{"formula": "W2SSe3", "sg": "P-3m1", "case": "P-3m1 order with 5% unlike pairs", "xc": "LDA", "remark": "doubtful: it includes the strain energy of another functional's geometry", "ΔE_f [eV per atom]": -0.65}